Simulation summary

With TASK, we obtain for LaRhNiSi2 (100) (space group P4/nmm) (film thickness 6.1 Å) a theoretical band gap of 0.0 eV.
Calculations on Mo2WPt6Ni3 (space group Cmmm) with DFT-HSE06 yield a theoretical band gap of 0.0 eV.
Calculations on ordered Cs0.5K0.5MgSb0.25As0.75 (space group I4mm) with mBJ yield a theoretical band gap of 2.1 eV.
With HSE12s, we obtain for ScHf2Zn3 (space group P4/mmm) a theoretical band gap of 0.0 eV.
With PBEsol+DMFT, we obtain for CoNiCu3Al5 (110) (space group P4mm) (film thickness 6.2 Å) a theoretical band gap of 0.0 eV.
With DFT-HSE06, we obtain for Mn3CoFe6Ni6 (space group I4mm) a theoretical band gap of 0.0 eV.
Calculations on the (001) surface of molybdenum disilicide (MoSi2) (space group Pnma) (film thickness 12.5 Å) with DFT-HSE06 yield a theoretical band gap of 0.0 eV.
With HISS, we obtain for Zr2GaN (space group R3m) a theoretical band gap of 0.0 eV.